Q: What does GGA-PBEsol give for the Sc₃Zn₂Al₆Ge(112) surface (Pmmm)?
A: The work function is 4.11 eV.